Calculated properties

formula & symmetry & system & method & strain component in the direction normal to (0001) [%] \\
\hline
trigonal NbSbBr & P3m1 & biaxially strained by -1% in the (0001) plane & PBE+D3(BJ) & 0.508 \\
2H-InAs & - & biaxially strained by -2% in the (0001) plane & DFT-PBEsol & 1.188 \\
VPt2Se4Te2 & P-3m1 & -1% biaxial strain in the (0001) plane & PBE+D3(BJ) & 1.377 \\
HgZnSSe & R3m & +1% biaxial strain in the (0001) plane & DFT-PBEsol & -0.778 \\
TiSi2C3 & P3m1 & -4.5% biaxial strain in the (0001) plane & DFT-PBEsol & 2.127 \\
trigonal Al$_2$AsSb & P3m1 & biaxially strained by -2% in the (0001) plane & DFT-r2SCAN & 0.887 \\
trigonal W$_4$SeTe$_7$ & P3m1 & biaxially strained by -1% in the (0001) plane & rev-vdW-DF2 & 0.486 \\
BiAlO3 & R3m & +1% biaxial strain in the (0001) plane & DFT-PBEsol & -0.280 \\
rhombohedral MnZnO$_3$ & R32 & biaxially strained by -3% in the (0001) plane & DFT-PBEsol & 3.042 \\
trigonal PbSnBi$_2$ & P3m1 & biaxially strained by -0.75% in the (0001) plane & DFT-PBE & 0.629 \\
trigonal InGaPSb & P3m1 & biaxially strained by -1.2% in the (0001) plane & DFT-PBEsol & 0.558 \\
hexagonal BAs & P6$_3$/mmc & biaxially strained by +3% in the (0001) plane & rev-vdW-DF2 & -0.070 \\
trigonal CrSSe & P3m1 & biaxially strained by -3% in the (0001) plane & rev-vdW-DF2 & 3.506 \\
3R-MoSe$_2$ & R3m & biaxially strained by +1% in the (0001) plane & rev-vdW-DF2 & -0.679 \\
trigonal ScLuO$_3$ & P3m1 & biaxially strained by +3.6% in the (0001) plane & DFT-PBE & -4.071 \\
19H-SiC & - & biaxially strained by -1.2% in the (0001) plane & DFT-PBE & 0.234 \\
VPtSSe3 & P3m1 & -3% biaxial strain in the (0001) plane & PBE+D3(BJ) & 3.746 \\
rhombohedral Ga$_3$AlAs$_2$Sb$_2$ & R3m & biaxially strained by +0.75% in the (0001) plane & DFT-PBE & -0.377 \\
Bi2Te2Se & R-3m & -1% biaxial strain in the (0001) plane & PBE+D3(BJ) & 1.128 \\
wurtzite GaAs & P63mc & -1.2% biaxial strain in the (0001) plane & DFT-PBE & 0.419 \\
hexagonal Mn$_2$IrCoGe$_2$ & P-6m2 & biaxially strained by +2% in the (0001) plane & DFT-PBEsol & -0.988 \\
trigonal K$_2$NaCl$_3$ & P-3m1 & biaxially strained by -2.4% in the (0001) plane & DFT-PBE & 2.063 \\
wurtzite InSb & P6$_3$mc & biaxially strained by -1% in the (0001) plane & DFT-PBEsol & 0.542 \\
trigonal MgZn$_7$S$_8$ & P3m1 & biaxially strained by +2% in the (0001) plane & DFT-PBE & -1.222 \\
trigonal InGa$_2$As$_2$Sb & P3m1 & biaxially strained by +3% in the (0001) plane & DFT-PBEsol & -1.617 \\
trigonal CrS$_2$ & P-3m1 & biaxially strained by -0.8% in the (0001) plane & rev-vdW-DF2 & 0.764 \\
hexagonal Ti$_5$Si$_3$C & P6$_3$/mcm & biaxially strained by +1.5% in the (0001) plane & DFT-PBEsol & -0.765 \\
PdTe2 & P-3m1 & +1.2% biaxial strain in the (0001) plane & DFT-PBEsol & -1.428 \\
Cs2YAsSe & P-6m2 & +2% biaxial strain in the (0001) plane & DFT (LDA) & -1.279 \\
trigonal Ta$_3$NbV$_2$N$_6$ & P321 & biaxially strained by -0.8% in the (0001) plane & DFT-PBEsol & 0.388 \\
trigonal Mo₃ReS₅Se₃ & P3m1 & +1.6% biaxial strain parallel to (0001) & PBE+D3(BJ) & -0.547 \\
ZrCo6Ge3Si3 & P-6m2 & +2% biaxial strain in the (0001) plane & DFT-PBEsol & -1.065 \\